{"formula": "H-terminated Ge(100)-(2×1) (one H per dimer atom)", "case": "C atom (in C2H5Zn; bonded to 2 H, C and Zn) of the adsorbed product of the step Ge-H* + ZnEt2 → Ge-ZnEt* + C2H6, θ = 0.78 nm⁻²", "xc": "HSE06 ΔSCF on r²SCAN+rVV10 geometries", "remark": "its lab check passed, but had no case like this; the product may have lower forms", "C 1s binding energy (referenced to the vacuum level of the adsorbate-free surface, calibrated to one measured line) [eV]": 288.39}
{"formula": "AlN(0001) surface with three F atoms per four surface Al atoms", "case": "C atom (bonded to O and 2 C; one of 2 alike) of intact adsorbed acetylacetone (enol), θ = 1.00 nm⁻²", "xc": "HSE06 ΔSCF on r²SCAN+rVV10 geometries", "remark": "its lab check passed, but had no case like this; the slab has an unscreened polarization field; the slab's own field lowers the top's lines by roughly 0.55 eV against the substrate's; a bond of the surface opens; less sure, as electrons probably drifted into a level that the hole pulls down", "C 1s binding energy (referenced to the vacuum level of the adsorbate-free surface, calibrated to one measured line) [eV]": 294.01}
{"formula": "pristine Cu(100)", "case": "C atom (in C5O5W; bonded to O and W) of reacted W(CO)6 (split into C5O5W (on Cu) and CO (on Cu)), θ = 0.99 nm⁻²", "xc": "PBEsol ΔSCF on r²SCAN+rVV10 geometries", "remark": "its lab check passed, but had no case like this; other products may be lower; a charge-transfer final state, so the main line may lie higher", "C 1s binding energy (referenced to the Fermi level, calibrated to one measured line) [eV]": 286.14}
{"formula": "OH-terminated m-ZrO2(-111) (4.5 bridging OH nm⁻²)", "case": "C atom (bonded to 2 H, N and C; one of 3 alike) of intact adsorbed NEt3, θ = 0.75 nm⁻²", "xc": "r²SCAN ΔSCF on r²SCAN+rVV10 geometries", "remark": "its lab check passed, but had no case like this", "C 1s binding energy (referenced to the vacuum level of the adsorbate-free surface, calibrated to one measured line) [eV]": 290.38}
{"formula": "aminated monoclinic HfO2(001), with 3.8 bridging NH2 and 3.8 bridging OH per nm²", "case": "C atom (bonded to 3 F and C; one of 2 alike) of intact adsorbed hexafluoroacetylacetone (enol), coverage 0.95 per nm²", "xc": "HSE06 ΔSCF on r²SCAN+rVV10 geometries", "remark": "its lab check passed, but had no case like this; the surface is metastable, as it has a lower form; at best metastable, as a reacted form is lower; a bond of the surface opens", "C 1s binding energy (referenced to the vacuum level of the adsorbate-free surface, calibrated to one measured line) [eV]": 296.65}
{"formula": "bare Pt(111)", "case": "C atom (bonded to 3 H and C; C-C 1.51 Å) of intact adsorbed acetylacetone (enol), coverage 0.94 per nm²", "xc": "PBEsol ΔSCF on r²SCAN+rVV10 geometries", "remark": "its lab check passed, but had no case like this", "C 1s binding energy (referenced to the Fermi level, calibrated to one measured line) [eV]": 284.03}
{"formula": "m-HfO2(001) between two Ti3AlC(001) contacts", "case": "C atom (bonded to 6 Ti at 2.03 to 2.16 Å; 4.1 Å from the defect's centre; 2.0 Å into the electrode from the electrode's outer plane) at N on C's site (2.1 Å into the electrode from the electrode's outer plane) in a stack", "xc": "PBEsol ΔSCF on r²SCAN geometries", "remark": "atoms' shifts narrowly missed their lab check; one small model of the interface; the stack's own moments are left out", "C 1s BE (vs. EF, calibrated to one measured line) [eV]": 282.39, "C 1s XPS chemical shift from the mean line of the electrode interior in the defect-free stack [eV]": 0.05, "initial-state C 1s CLS vs. the mean electrode-interior line without the defect [eV]": 0.06, "C 1s BE shift due to core-hole screening, relative to the mean line inside the electrode with the defect absent [eV]": -0.01}
{"formula": "bare NiSi (010) substrate (Pnma axes, b < a, c)", "case": "C atom (in CH3; bonded to 3 H, and to Si of the surface) of reacted Pt(MeCp)Me3 (split into C2H6Pt (on Ni and Si), C6H7 (on Ni and Si) and CH3 (on Si)), θ = 0.89 nm⁻²", "xc": "r²SCAN ΔSCF on r²SCAN+rVV10 geometries", "remark": "its lab check passed, but had no case like this; the thin slab distorts; the surface is metastable, as it has a lower form; other products may be lower", "C 1s binding energy (referenced to the Fermi level, calibrated to one measured line) [eV]": 283.62}
{"formula": "(101) surface of α-cristobalite SiO2 with a single-silanol density of 4.9 nm⁻²", "case": "C atom (bonded to 3 H and Al; one of 4 alike) of intact adsorbed [AlMe2Cl]2, θ = 0.61 nm⁻²", "xc": "r²SCAN ΔSCF on r²SCAN+rVV10 geometries", "remark": "its lab check passed, but had no case like this; partly dissociated, with a bond stretched by over 18%", "C 1s binding energy (referenced to the vacuum level of the adsorbate-free surface, calibrated to one measured line) [eV]": 288.82}
{"formula": "(0001) face of ruthenium with 25% of its hcp hollows filled by oxygen in a 2×2 superstructure", "case": "C atom (bonded to 2 H, C and Si) of intact adsorbed (3-aminopropyl)triethoxysilane, θ = 0.57 nm⁻²", "xc": "RPBE ΔSCF on r²SCAN+rVV10 geometries", "remark": "its lab check passed, but had no case like this", "C 1s binding energy (referenced to the Fermi level, calibrated to one measured line) [eV]": 284.86}
{"formula": "hydroxylated anatase TiO2(001), with 4.7 terminal OH per nm²", "case": "C atom (bonded to 3 H and C) of intact adsorbed Si(nPr)Cl3, coverage 0.78 per nm²", "xc": "HSE06 ΔSCF on r²SCAN+rVV10 geometries", "remark": "its lab check passed, but had no case like this; the real surface's full reconstruction is left out", "C 1s binding energy (referenced to the vacuum level of the adsorbate-free surface, calibrated to one measured line) [eV]": 289.85}
{"formula": "clean α-Al2O3(0001)", "case": "C atom (bonded to 3 H and B; C-B 1.62 Å) of intact adsorbed BMe3, θ = 0.73 nm⁻²", "xc": "HSE06 ΔSCF on r²SCAN+rVV10 geometries", "remark": "its lab check passed, but had no case like this", "C 1s binding energy (referenced to the vacuum level of the adsorbate-free surface, calibrated to one measured line) [eV]": 288.50}